First-principles data

Q: What does r²SCAN give for Be2SiO4 [I-42d]?
A: The self-trapping energy of the hole polaron is 0.85 eV and the hole polaron level depth (ε_pol − E_VBM) is 2.26 eV.

Q: What does r2SCAN+rVV10 give for triclinic Cs8Na2In2OS7 [P1]?
A: The self-trapping energy of the hole polaron is 0.46 eV and the hole polaron level depth (ε_pol − E_VBM) is 1.26 eV.

Q: What does r²SCAN give for monoclinic CuAlF4 [P21/c]?
A: The self-trapping energy of the hole polaron is 1.14 eV and the hole polaron level depth (ε_pol − E_VBM) is 2.52 eV.

Task: estimate the r²SCAN result for hexagonal BaSi4O9 [P-6c2].
Answer: self-trapping energy of the hole polaron 0.70 eV, hole polaron level depth (ε_pol − E_VBM) 1.96 eV and STH level depth on oxygen 1.96 eV

Q: What does r²SCAN give for monoclinic Al4H6C3(BP4O16)(PO4) [P21]?
A: The self-trapping energy of the hole polaron is 0.54 eV and the hole polaron level depth (ε_pol − E_VBM) is 2.16 eV.

Task: estimate the r²SCAN result for cubic zinc tungstate [P-43m].
Answer: self-trapping energy of the hole polaron 0.19 eV and hole polaron level depth (ε_pol − E_VBM) 1.11 eV

Task: estimate the r2SCAN+rVV10 result for monoclinic (CO2)(TeF6)2 [C2/m].
Answer: self-trapping energy of the hole polaron 0.36 eV and hole polaron level depth (ε_pol − E_VBM) 1.22 eV